Formula & Theory & Remark & Result \\
\hline
P42/mnm Bi2MgO6(110) on a F-43m ZnSe(110) substrate & r²SCAN+rVV10 & - & work of separation 1.14 J m-2; shortest interatomic distance across the interface 1.79 angstrom; interfacial dipole energy 1.42 eV \\
Fddd Ag2SeO4(011) on a Pm-3m BaZrO3(110) substrate & r²SCAN+rVV10 & - & work of separation 1.38 J m-2; shortest interatomic distance across the interface 2.17 angstrom; interfacial dipole energy -0.288 eV \\
R-3m Sr2NBr(0001) on a P-1 Fe3Al2Si3(001) substrate & r²SCAN+rVV10 & - & work of separation 0.571 J m-2; shortest interatomic distance across the interface 2.43 angstrom; interfacial dipole energy 0.0473 eV \\
Pnma Ni2Si(101) on R3m Sb2TeSe2(0001) & r²SCAN+rVV10 & this method failed a lab check: work of separation & work of separation 1.01 J m-2 \\